Compound & Symmetry & Case & Functional & Result \\
\hline
Y2AgZn4Ga3 & P-4m2 & - & DFT (LDA) & electronic density of states near the Fermi level (within about 0.2 eV) 0.343 states/eV per atom \\
Y6ScInN8 & P2/m & -1.5% biaxial strain in the (100) plane, other dimensions held & rSCAN & theoretical direct band gap 0.846 eV \\
Pt3TeS3Se2 & P3m1 & -3% biaxial strain in the (0001) plane, other dimensions held & r2SCAN+D3(BJ) & electronic density of states near the Fermi level (within about 0.2 eV) 0.156 states/eV per atom; energy difference ΔE with respect to the unstrained lattice 30.13 meV per atom; average of the two in-plane principal stresses (tension taken as positive) -8.447 GPa \\
Fr$_4$P$_2$Zn & R-3m, rhombohedral & - & hybrid DFT (HSE06) & atomic volume 46 Å³ per atom \\
MoSSe$_3$W & P2$_1$/m, monoclinic & external pressure of 1.5 GPa & vdW-DF2 & reciprocal of the direction-averaged inverse hole effective mass 0.954 m₀ \\
CoMg$_2$Zn$_3$ & R-3m, rhombohedral & - & DFT-PBEsol & bulk elastic modulus 96 GPa \\
AgC$_2$F$_6$O$_6$Se$_2$ & P-1, triclinic & - & r2SCAN+D3(BJ) & atomic volume 15 Å³ per atom \\
AuLaS$_2$ & Pnnm, orthorhombic & - & DFT (r2SCAN) & formation energy from the elements -1.6 eV/atom \\
Ge$_2$InScTe$_5$ & P3m1, trigonal & - & r2SCAN+rVV10 & atomic volume 29 Å³ per atom \\
Pb$_3$Po$_4$Sr & Pm-3m, cubic & - & TASK & theoretical band gap 1.3 eV \\
CuF$_6$V & R-3, rhombohedral & - & DFT (r2SCAN) & density ρ 4.013 g/cm^3; average nearest-neighbour interatomic distance 1.849 Å; unit-cell edge length a 4.920 Å; lattice parameter c 13.53 Å; average Cu-site bond length (6 nearest neighbors) 2.053 Å \\
Al$_2$NiPt & Pm-3m, cubic & - & revTPSS & electronic density of states near the Fermi level (within about 0.4 eV) 0.418 states/eV per atom \\